DFT results

According to PET-OMat-S (machine-learned potential), Y3Sc4AlN8 [Pmmm, #47] has a formation enthalpy of -1.69 eV/atom.
According to BLYP, GeHfO4 [Cmmm] has a formation enthalpy of -2.64 eV/atom.
According to GGA-PBE, InAlAsBi [Pm, #6] has a formation enthalpy of -0.10 eV/atom.
At the PW91 level, Hf4VCr2N7 [C2/m, #12] (remark: doubtful: it includes the strain energy of another functional's geometry) shows a formation enthalpy of -1.53 eV/atom.
At the WC level, Y2Re4SnGeC2 [Amm2] (remark: doubtful: it includes the strain energy of another functional's geometry) shows a formation enthalpy of -0.12 eV/atom.
According to MACE-MPA-0 (machine-learned potential), Li6BiAs [P4/mmm, #123] has a formation enthalpy of -0.59 eV/atom.
According to GGA-PBEsol, Pb4Te2SeS [Cm, #8] has a formation enthalpy of -0.27 eV/atom.
According to GGA-PBEsol, TiNbO4 [P-4m2, #115] has a formation enthalpy of -2.79 eV/atom.
According to SevenNet-l3i5 (machine-learned potential), Ag3Bi2SbS6 [P-3m1] has a formation enthalpy of -0.20 eV/atom.
At the SevenNet-0 (machine-learned potential) level, Zn2HfSiO6 [P21/c, #14] shows a formation enthalpy of -2.33 eV/atom.
At the r²SCAN level, CoAuCu [P3m1] (remark: doubtful: it includes the strain energy of another functional's geometry) shows a formation enthalpy of 0.21 eV/atom.
According to PW91, GaAlP2 [R3m, #160] (remark: doubtful: it includes the strain energy of another functional's geometry) has a formation enthalpy of -0.55 eV/atom.
At the GGA-PBE level, HfPtS4 [P2/m, #10] (remark: doubtful: it includes the strain energy of another functional's geometry) shows a formation enthalpy of -0.87 eV/atom.
According to RPBE, WC-type MoN [P-6m2] has a formation enthalpy of -0.16 eV/atom. Experimentally, MoN (phase not stated) has a formation enthalpy of -70 kJ/mol.
At the GGA-PBEsol level, LaYRu4Sb4 [C2/m, #12] (remark: doubtful: it includes the strain energy of another functional's geometry) shows a formation enthalpy of -0.44 eV/atom.
At the PET-OMat-S (machine-learned potential) level, AuGa2 [P4/mmm, #123] shows a formation enthalpy of -0.13 eV/atom.